According to PBE, the (010) surface of TiGeO4 in Cmmm (6.5 Å film) has a surface energy of 0.6 J/m2.

According to LDA, the (11-20) surface of MnBi in P63/mmc (4.3 Å film) (remark: doubtful: it includes the strain energy of another functional's geometry) has a surface energy of 0.8 J/m2.